When the reaction SiCl4(g) + H* → SiCl3* + HCl(g) (exchange with a surface group; the two bonds swap partners) at a surface Si atom at a step's edge on hydrogen-passivated silicon (001) 2×1 surface having SB steps without rebonded edge atoms (4.73 nm² surface cell) is calculated with RPBE//r²SCAN+rVV10 (remark: not checked against measurements), the binding energy before reaction (negative if bound) is 0.18 eV, the reaction energy ΔE, separated reactants → separated products is 1.49 eV, the ΔE_rxn from the separated reactants to the adsorbed products, prior to desorption is 1.57 eV and the E_des (product) is -0.08 eV. When the reaction O-H* + Si2H6 → O-SiH2(SiH3)* + H2 (first ligand exchange) on α-cristobalite SiO2(101) with 4.9 single silanols per nm² (1.63 nm² cell) is calculated with HSE06-D3(BJ)//r²SCAN+rVV10 with a CCSD(T) cluster correction (remark: not checked against measurements), the initial-state adsorption energy ΔE_ads (negative if energetically favourable) is -0.41 eV, the overall reaction energy ΔE (isolated reactants → isolated products) is -1.04 eV, the energy of the adsorbed products relative to the separated reactants, prior to desorption is -1.11 eV and the energy cost of releasing the product molecule from the surface into the gas phase is 0.07 eV. We ran rev-vdW-DF2//r²SCAN+rVV10 on the etch step (*Ge)SiHF2 + H2O(g) → *GeH + SiHF2(OH)(g) (H2O breaking the last Si-Ge back bond) on Ge(111) with a monolayer of H (one on each outermost Ge atom) (1.25 nm² surface cell) (remark: not checked against measurements) and found that its binding energy of the reactant to the surface (negative if bound) is -0.23 eV, its overall reaction energy (isolated reactants to isolated products) is -0.76 eV, its ΔE (separated reactants → adsorbed products) is -0.93 eV and its energy required to desorb the volatile reaction product is 0.17 eV. We ran r²SCAN+rVV10 on the reaction PH3(g) → PH2* + H* (dissociative adsorption) at the two atoms of one dimer (bare Ge and bare Ge) on clean Si₀.₅Ge₀.₅(001)-(2×1) strained to Si (−2.0%) (2.36 nm² surface cell) (remark: not checked against measurements; one random arrangement of the alloy; the adsorbed state is at another site) and found that its binding energy before reaction (negative if bound) is -1.34 eV. We ran rev-vdW-DF2//r²SCAN+rVV10 on the etch step *Hf + *OH + HCl(g) → *Hf-Cl + H2O(g) (HCl turning OH into H2O) on hydroxylated monoclinic HfO2(001), with 7.6 bridging OH per nm² (1.06 nm² cell) (remark: not checked against measurements) and found that its initial-state adsorption energy E_ads (negative values indicate binding) is -0.34 eV and its overall reaction energy, separated reactants to separated products is 0.08 eV. We ran r²SCAN+rVV10 on the reaction Al(CH3)3(g) + H* → Al(CH3)2* + CH4(g) (exchange with a surface group; the molecule's C atom bonds to the surface group's H atom, and the rest of the molecule stays on the surface) at a surface N atom on GaN (0001̄) face covered with adsorbed hydrogen (θ(H) = 3/4, in-plane cell area 1.05 nm²) (remark: not checked against measurements) and found that its binding energy before reaction (negative if bound) is -2.31 eV, its reaction energy ΔE, separated reactants → separated products is -1.68 eV, its ΔE_rxn from the separated reactants to the adsorbed products, prior to desorption is -1.88 eV and its E_des (product) is 0.20 eV. We ran RPBE//r²SCAN+rVV10 on the etch step *Al + *OH + HF(g) → *Al-F + H2O(g) (HF turning OH into H2O) on hydroxylated Al₂O₃(0001) facet (alpha phase, bridge-site OH at 15.3 per nm²) (1.37 nm² surface cell) (remark: not checked against measurements) and found that its initial-state adsorption energy E_ads (negative values indicate binding) is -0.57 eV, its overall reaction energy, separated reactants to separated products is -0.77 eV, its minimum ΔE_rxn over the sites sampled (separated reactants → separated products) is -0.83 eV, its ΔE_rxn (separated reactants → adsorbed products, before desorption) is -1.02 eV and its reaction energy of the product desorption step is 0.24 eV. When the etch step (*N)SiF3 + CHF3(g) → *N(CHF2) + SiF4(g) (CHF3 breaking the last Si-N back bond; once the site has reacted with 2 HF) on Si₃N₄(0001) (beta phase) with surface concentrations of 6.0 × 10¹⁴ F/cm² and 6.0 × 10¹⁴ NH/cm² (1.50 nm² surface cell) is calculated with ωB97M-V//r²SCAN+rVV10 with a CCSD(T) cluster correction (remark: not checked against measurements), the initial-state adsorption energy E_ads (negative values indicate binding) is -0.36 eV, the overall reaction energy, separated reactants to separated products is -0.45 eV and the ΔE_rxn (separated reactants → adsorbed products, before desorption) is -0.78 eV. When the reaction MoO2Cl2 → MoO2Cl* + Cl* (dissociative adsorption) on clean Cu(110) (1.08 nm² surface cell) is calculated with rev-vdW-DF2//r²SCAN+rVV10 (remark: not checked against measurements), the binding energy before reaction (negative if bound) is -1.94 eV and the product energy referenced to the separated reactants is -2.06 eV. We ran HSE06-D3(BJ)//r²SCAN+rVV10 on the reaction SiH2Cl2(g) → SiHCl2* + H* (dissociative adsorption) at the two atoms of one dimer (bare Si and bare Si) on clean Si(001)-(2×1) surface with one Sn substituted just below the reaction site (2.36 nm² surface cell) (remark: not checked against measurements) and found that its binding energy before reaction (negative if bound) is -0.53 eV and its product energy referenced to the separated reactants is -2.47 eV.